Computed values

With B3LYP-D4/C-PCM, we obtain for aqueous SiH-NH at a corner of the cage Si4(NH)6, whose other corners bear H (before any attack on the bond shown by the dash) a Si-N distance (bond to the leaving group) of 1.748 Å.